Computed values

DFT-r2SCAN predicts that WVO5 (space group C2/c) has a mass density of 5.273 g/cc, an average nearest-neighbor distance of 1.774 angstrom, a lattice constant a of 7.624 angstrom, a lattice parameter b of 7.946 angstrom, a lattice parameter c of 7.407 angstrom and a β angle of the conventional unit cell of 117.9 degrees.

DFT-PBEsol gives the (100) surface plane of CuCsF3 (space group P4/mbm) (d_slab = 6.4 Å) (remark: doubtful) an E_vac − E_F of 5.61 eV.

HISS+SOC gives SnSr2I6 (space group C2/m) a m_e* of 0.66 m_0.

DFT-PBEsol gives HgZnMg2SSe3 (space group Pm) a m_e* of 0.10 m_0.

DFT-PBEsol gives AgErTe2 (space group P-421m) an electronic density of states near the Fermi level (within about 0.2 eV) of 1.494 states/eV per atom, a spin polarization near the Fermi level of -77.02 % and a largest local spin magnetic moment μ_spin of 2.587 μ_B.

SCAN+rVV10 predicts that L12 Cu3Pd (space group Pm-3m) has an electronic density of states near the Fermi level (within about 0.4 eV) of 0.369 states/eV per atom.

r2SCAN+SOC predicts that AlGaIn4Sb6 (space group Pmm2) (remark: doubtful) has an electronic density of states near the Fermi level (within about 0.4 eV) of 0.432 states/eV per atom.

DFT-HSE06 gives NiRh2Ge (space group Fm-3m) a calculated E_gap of 0.00 eV.